According to r²SCAN, with PBEsol+U's ε∞, U2Y3O10 [#12] has a highest zone-centre vibrational frequency including the LO shift of 935 cm^-1. According to r²SCAN+U, with HSE06's ε∞, MnZr(BO3)2 [R-3] has a highest zone-centre vibrational frequency including the LO shift of 1392 cm^-1.